Simulation summary

the reaction Rh(CH2CHCH2)(CO)2* + O* → Rh(CO)2* + CH2CHCH2O* on Rh(111) precovered with 7.9 O per nm², 1.01 nm² cell / harmonic transition-state theory on r2SCAN+rVV10//rev-vdW-DF2 (remark: the same calculation in rev-vdW-DF2 missed its lab check on clean surfaces' barriers; the layer rearranges into a higher form than its reference, and a lower one may exist; the barrier may be too high, as the path starts above the reactants' lowest state; the search may have missed a lower arrangement of the layer; the barrier may be too low, as DFT didn't follow the whole path; DFT didn't follow the whole path; the slab's lower magnetic state isn't used; may be too fast, as any rise to the separated fragments isn't counted) / log10 of the forward rate constant in s⁻¹ (200 °C, per site at unit coverages) -13.8 / log10 of the forward rate constant in s⁻¹ (300 °C, per site at unit coverages) -8.9 / log10 of the forward rate constant in s⁻¹ (400 °C, per site at unit coverages) -5.4
reaction AlH3(N(CH3)3)* → AlH2(N(CH3)3)* + H* on Mo(110) precovered with 3.6 N(CH3)2 per nm², 1.12 nm² of surface per periodic cell / harmonic transition-state theory on RPBE//rev-vdW-DF2 (remark: the layer rearranges into a higher form than its reference, and a lower one may exist; it may split as it lands; may be too fast, as any rise to the separated fragments isn't counted) / log10 of the forward rate constant in s⁻¹ (200 °C) 12.6 / log10 of the forward rate constant in s⁻¹ (300 °C) 12.7 / log10 of the forward rate constant in s⁻¹ (400 °C) 12.8
the reaction Ru(EtCp)(dmpd)* → Ru(dmpd)* + (EtCp)* on Ru(10-15) precovered with 1.2 (EtCp) per nm², 1.69 nm² cell, dmpd: 2,4-dimethylpentadienyl / harmonic transition-state theory on r2SCAN+rVV10//rev-vdW-DF2 (remark: the same calculation in rev-vdW-DF2 missed its lab check on clean surfaces' barriers; the barrier may be far too high, as the path may not begin at the reactant's lowest pose; the saddle is mainly another motion than the bond's breaking; may be too fast, as any rise to the separated fragments isn't counted) / log10 of the forward rate constant in s⁻¹ (200 °C) 0.9 / log10 of the forward rate constant in s⁻¹ (300 °C) 2.7 / log10 of the forward rate constant in s⁻¹ (400 °C) 4.0 / log10 of the reaction probability per collision from the gas (300 °C, if the layer doesn't block it) 0.0
reaction Ir(C2H4)2(Cp)* → Ir(cyclo[CCHCHCHCH])(C2H4)2* + H* on Ir(111) precovered with 3.7 NH per nm², 1.61 nm² of surface per periodic cell / harmonic transition-state theory on rev-vdW-DF2 (remark: this method missed its lab check on clean surfaces' barriers; the layer has a lower arrangement that the search missed; the layer rearranges into a lower form than its reference; the search may have missed a lower arrangement of the layer; may be too fast, as any rise to the separated fragments isn't counted) / log10 of the forward rate constant in s⁻¹ (200 °C) 10.4 / log10 of the forward rate constant in s⁻¹ (300 °C) 10.7 / log10 of the forward rate constant in s⁻¹ (400 °C) 11.0